First-principles data

Formula	Space group	Case	Functional	Remark	Formation enthalpy [eV]
Sc2TaRh9	P4/mmm	neutral Vac_Ta, 48 atoms per supercell, pure elements as reference	r2SCAN+SOC	doubtful: it includes the strain energy of another functional's geometry	4.71
Ru2CoCu	P-6m2	neutral Ru-on-Cu antisite, 36-atom cell, from the pure elements	GGA-PBEsol	-	-0.20
Hf3SiO8	P-43m	neutral Vac_O (3-fold site), 48 atoms per supercell, pure elements as reference	r²SCAN	-	6.60
ordered Ba0.5Ca0.5	R-3m	neutral Kr_i, 32-atom supercell, Ca-rich conditions	PET-OMat-S (machine-learned potential)	-	-0.29